Computed values

rhombohedral Pb$_4$Y$_3$BiO$_{14}$ (space group R$\bar{3}$m, no. 166)
functional: r²SCAN+SOC
valence spin splitting: 0.00 meV
valence spin splitting coefficient α: 0.00 eV Å
conduction spin splitting: 0.00 meV
conduction spin splitting coefficient α: 0.00 eV Å

rhombohedral Rb$_4$CdF$_6$ (space group R$\bar{3}$c, no. 167)
functional: r²SCAN+SOC
valence spin splitting: 0.00 meV
valence spin splitting coefficient α: 0.00 eV Å
conduction spin splitting: 0.00 meV
conduction spin splitting coefficient α: 0.00 eV Å

hexagonal SrInAsO (space group P6$_3$mc, no. 186)
functional: r²SCAN+SOC
valence spin splitting: 0.00 meV
conduction spin splitting: 0.00 meV
conduction spin splitting coefficient α: 0.32 eV Å

Ba2CaAs2 (space group P21/c)
functional: r²SCAN+SOC
valence spin splitting: 0.00 meV
valence spin splitting coefficient α: 0.00 eV Å
conduction spin splitting: 0.00 meV
conduction spin splitting coefficient α: 0.00 eV Å

orthorhombic C$_{20}$H$_{10}$N$_4$O$_4$ (space group Cmce, no. 64)
functional: r²SCAN+SOC
valence spin splitting: 0.00 meV
valence spin splitting coefficient α: 0.00 eV Å
conduction spin splitting: 0.00 meV
conduction spin splitting coefficient α: 0.00 eV Å

orthorhombic LiNbO$_3$ (LN) (space group Pbcm, no. 57)
functional: r²SCAN+SOC
valence spin splitting: 0.00 meV
valence spin splitting coefficient α: 0.00 eV Å
conduction spin splitting: 0.00 meV
conduction spin splitting coefficient α: 0.00 eV Å

monoclinic Cs$_2$Tl$_2$MgBr$_6$ (space group C2/m, no. 12)
functional: r²SCAN+SOC
valence spin splitting: 0.00 meV
valence spin splitting coefficient α: 0.00 eV Å
conduction spin splitting: 0.00 meV
conduction spin splitting coefficient α: 0.00 eV Å

orthorhombic KHg$_2$AlSe$_4$ (space group I222, no. 23)
functional: r²SCAN+SOC
valence spin splitting: 30 meV
valence spin splitting coefficient α: 0.30 eV Å
conduction spin splitting: 0.00 meV
conduction spin splitting coefficient α: 0.09 eV Å